Computed values

MgZn7O8 (space group P3m1) by r²SCAN+rVV10, for one domain at 0 K -> magnitude of d_33 along [001] 13.4 pC/N
SrBiMnFeO6 (space group R3) by r²SCAN+U, for one domain at 0 K -> magnitude of d_33 along [001] 9.1 pC/N
ScGaO3 (space group P63cm) by r²SCAN+rVV10, for one domain at 0 K -> magnitude of d_33 along [001] 2.1 pC/N